DFT results

TaNb4CN4 (I4mm), neutral N vacancy (site 3 of 4), 50-atom cell by r2SCAN meta-GGA → average nearest-neighbor outward relaxation at the defect site -0.153 Å, largest displacement of a host atom 0.390 Å
SnSi5N8 (Pm) by r2SCAN meta-GGA → hole effective mass (harmonic mean over directions) 1.220 m_0, mixing energy relative to Si3N4 and Sn3N4 in the P63/m structure 100.0 meV atom⁻¹